{"formula": "D022 NbPd₃", "sg": "I4/mmm, tetragonal", "case": "(100)-plane biaxial strain: +0.8%", "xc": "GGA-PBE", "near-Fermi-level density of states (DOS, window half-width ≈ 0.2 eV) [states/eV per atom]": 0.496, "Fermi velocity averaged over the Fermi surface [10⁵ m/s]": 4.421, "strain energy Es [meV per atom]": 1.288, "average in-plane stress (σxx + σyy)/2 (tensile > 0) [GPa]": 1.706}